{"compound": "niobium ruthenium nitride NbRuN", "space_group": "No. 129", "method": "DFT (r2SCAN)", "average DOS within approximately ±0.4 eV of the Fermi level [states/eV per atom]": 0.612, "G_VRH [GPa]": 155.8, "Young's modulus (Voigt–Reuss–Hill average) [GPa]": 398.1, "C11 [GPa]": 521.9, "C12 [GPa]": 260.4, "C13 [GPa]": 175.0}
{"compound": "karrooite (magnesium dititanate)", "method": "hybrid DFT (HSE06)", "calculated largest energy gap near the Fermi level [eV]": 4.482, "calculated highest occupied to lowest unoccupied eigenvalue gap [eV]": 4.482, "experiment": "band gap 3.4 eV (pseudobrookite)"}
{"compound": "potassium hexafluoroarsenate(V)", "space_group": "No. 12", "system": "(010)-oriented surface, 11.5 Å thick film", "method": "hybrid DFT (HSE06)", "mean NN distance [Å]": 1.855, "film thickness (nucleus to nucleus) [Å]": 10.37, "minimum interatomic distance [Å]": 1.720}
{"compound": "AlN", "space_group": "P42/mnm", "system": "(110) surface, 16.8 Å film", "method": "DFT-LDA", "remark": "doubtful: it includes the strain energy of another functional's geometry", "surface formation energy [J/m^2]": 2.62}
{"compound": "Co-Pt-Cu compound CoPt2Cu", "space_group": "No. 139", "method": "DFT (PBEsol)", "volume per atom [Å^3/atom]": 13.1}
{"compound": "Au-Ag-Cu-In compound Au2AgCuIn", "space_group": "No. 160", "system": "(11-20)-oriented surface, 4.5 Å thick film", "method": "DFT (r2SCAN)", "surface formation energy [J/m^2]": 0.83}
{"compound": "MgSe", "space_group": "P42/mnm", "system": "As substituting for Se, 1 in 16", "method": "hybrid DFT (HSE06)", "energy of substitution [eV]": 2.92}
{"compound": "Ta-Rh compound TaRh2", "space_group": "No. 63", "system": "(001)-oriented surface, 9.7 Å thick film", "method": "HISS", "calculated bandgap [eV]": 0.00}